{"formula": "a-InGaZnO (In:Ga:Zn = 1:1:4)", "case": "In atom (with a share of the trapped electrons; neighbours O at 2.21, 2.26, 2.31 and 2.65 Å; nearest metal Zn at 2.97 Å; 2.1 Å from the defect) at an O vacancy holding one H (charge -1; as H on metal; the missing O was bonded to 1 In, 1 Ga and 1 Zn; nearest metals Ga at 2.0 Å, In at 2.1 Å, Zn at 2.4 Å, In at 3.2 Å and Zn at 3.5 Å)", "xc": "r2SCAN ΔSCF", "remark": "not checked against measurements; a learned potential made the glass; it may ionize in a larger cell; metals trap two of the electrons, and in HSE06 such forms are almost never as stable as charge +1; without the cell's charged background, about 0.2 eV higher per unit of positive charge", "ΔBE(In 3d) relative to the In mean in the defect-free film [eV]": -0.98}
{"formula": "low quartz (SiO2)", "case": "Hf_{Si}–H_{i} center, net spin 1 μB at charge 0 and 0 μB at charge -1, in a metastable form at charge 0", "xc": "HSE06 + one-dimensional multiphonon theory", "remark": "one charge is never the lowest (negative U); one vibration describes it poorly; near or past the s-wave limit, so it only shows fast capture; depends on where the coupling is taken; such values missed their lab check badly, and real capture can be far faster", "σn (direct multiphonon, 300 K, q = 0) [cm²]": 1.8e-14, "σn (direct multiphonon, 150 K, q = 0) [cm²]": 1.8e-14, "σn (direct multiphonon, 450 K, q = 0) [cm²]": 2e-14, "direct multiphonon electron capture coefficient at 300 K for the defect in charge state 0 [cm³/s]": 3e-07, "activation energy of the electron capture cross-section near 300 K, charge state 0 [eV]": 0.00}
{"formula": "otherwise H-passivated 4H-SiC(0001)", "case": "reaction N2(g) → N2* (addition to dangling bonds; one N atom bonds to each site) at two neighbouring top atoms (bare Si and bare Si), 0.98 nm² cell", "xc": "HSE06-D3(BJ)//r2SCAN+rVV10", "remark": "r2SCAN+rVV10 missed its lab check on barriers; a spin crossing wasn't calculated; its electronic state is in doubt", "activation barrier from the adsorbed state [eV]": 0.12, "TS energy vs. separated reactants [eV]": 0.02, "backward reaction barrier [eV]": 0.74, "overall energy barrier (largest rise from any state to a later one) [eV]": 0.13}
{"formula": "PtSi", "sg": "No. 62", "case": "unsupported Ø 0.86 nm nanowire with [010] axial orientation, made, 14 atoms per repeat, as Pt7Si7, 300 K, current along the wire", "xc": "r²SCAN", "remark": "not checked against measurements; partly reconstructed from the ideal cut", "conductance in the ballistic limit (Fermi energy shifted by -0.2 eV) [G₀]": 4.71, "conductance in the ballistic limit (Fermi energy shifted by -0.1 eV) [G₀]": 3.41, "conductance in the ballistic limit (Fermi energy shifted by +0.1 eV) [G₀]": 3.06, "conductance in the ballistic limit (Fermi energy shifted by +0.2 eV) [G₀]": 3.69}
{"formula": "gaseous RuH(CO)3⁻", "case": "singlet, anion of: tricarbonylhydridoruthenium", "xc": "ωB97X-D3(BJ)", "largest C–Ru–H bond angle [°]": 176}
{"formula": "gaseous TiF4(PH3)", "case": "name: tetrafluoro(phosphine)titanium", "xc": "ωB97X-D3(BJ)", "largest F–Ti–P bond angle [°]": 180}
{"formula": "gaseous WF2Cl3⁻", "case": "anion of: trichlorodifluorotungsten", "xc": "ωB97M-V//ωB97X-D3(BJ)", "spin multiplicity of the lowest electronic state": 3}
{"formula": "gas-phase dissociation MoMe3 → MoMe2 + CH3", "xc": "r2SCAN-D4//ωB97X-D3(BJ)", "remark": "not checked against measurements", "ΔE_diss(0 K) [eV]": 2.38}
{"formula": "OH adsorbed on hydroxylated wurtzite ZnO(0001), with 5.6 bridging OH per nm²", "case": "coverage 0.92 per nm², intact", "xc": "r2SCAN+rVV10", "remark": "the program warned about an electronic state; a self-trapped state could be lower; the gap nearly closes, so it's sensitive to the cell and method; the slab has an unscreened polarization field; a bond of the surface opens", "maximum harmonic frequency of the adsorbate [1/cm]": 3829}
{"formula": "ZrO2(-111) (monoclinic, hydroxylated, bridging OH at 4.5 nm⁻²)", "case": "surface O atom (bonded to 2 H and Zr; donating an H bond to Cl; 0.9 Å above the adsorbate-free surface's top heavy atom) beside reacted HCl (split into Cl (on Zr) and H (on O)), coverage 0.75 per nm²", "xc": "r2SCAN on r2SCAN+rVV10 geometries", "remark": "other products may be lower", "ground-state partial charge on O from Bader analysis [e]": -1.34, "final-state Bader charge of O, including the core-hole charge [e]": -1.21}
{"formula": "C", "sg": "No. 227", "case": "cleavage along the (100) plane, cut between atomic planes 0.89 Å apart", "xc": "r²SCAN", "remark": "on a k-mesh that may miss the band edges", "calculated Eg with the two halves rigidly pulled apart by 1.05 Å [eV]": 0.00, "calculated Eg with the two halves rigidly pulled apart by 1.4 Å [eV]": 0.00, "calculated Eg with the two halves rigidly pulled apart by 1.9 Å [eV]": 0.00, "calculated Eg with the two halves rigidly pulled apart by 2.6 Å [eV]": 0.00, "calculated Eg with the two halves rigidly pulled apart by 3.6 Å [eV]": 0.00}
{"formula": "baddeleyite-type HfO2", "case": "Be_{Hf}, charge -2, Be relaxed off the site, like an interstitial beside a vacancy, no free-carrier scattering, 1e20 defects/cm³", "xc": "r2SCAN + T-matrix and Boltzmann transport", "remark": "this method missed its lab check on dopants that give free carriers; the host's anharmonic force constants fit less well than usual", "average phonon-defect relaxation rate 1/τ at 1.5 THz, mass mismatch only [ns⁻¹]": 0.89, "average phonon-defect relaxation rate 1/τ at 2 THz, mass mismatch only [ns⁻¹]": 2.6, "average phonon-defect relaxation rate 1/τ at 3 THz, mass mismatch only [ns⁻¹]": 14, "average phonon-defect relaxation rate 1/τ at 4 THz, mass mismatch only [ns⁻¹]": 39, "average phonon-defect relaxation rate 1/τ at 6 THz, mass mismatch only [ns⁻¹]": 53, "average phonon-defect relaxation rate 1/τ at 8 THz, mass mismatch only [ns⁻¹]": 16}